DFT results

Compound & System & Method & Remark & Result \\
\hline
BPSG (Si$_{28}$B$_{6}$P$_{4}$O$_{75}$ model, Si:B:P = 14:3:2) & reaction P-O + CH3OH → P-OCH3 + H-O of one molecule with one P-O bond, molecule still unreacted next to one typical bond of 1.59 Å, first shell of 4 O around the attacked P and 1 P + 1 Si around the departing O, whose bond angle is 129° & r2SCAN+rVV10 & the glass is a bond-switching model & net atomic charge on the attacked P (Bader) 3.76 e; q$_{Bader}$(leaving O) -1.60 e; net Bader charge on the reacting molecule's O -1.17 e; transferred-H Bader charge 0.61 e \\
phosphosilicate glass (PSG) with P:Si = 1:8 (Si$_{32}$P$_{4}$O$_{74}$ model) & reaction P-O + H2S → P-SH + H-O of one molecule with one P-O bond, molecule still unreacted next to one typical bond of 1.56 Å, first shell of 4 O around the attacked P and 1 P + 1 Si around the departing O, whose bond angle is 153° & r2SCAN+rVV10 & the glass is a bond-switching model & net atomic charge on the attacked P (Bader) 3.77 e; q$_{Bader}$(leaving O) -1.60 e; net Bader charge on the reacting molecule's S 0.00 e; transferred-H Bader charge 0.08 e \\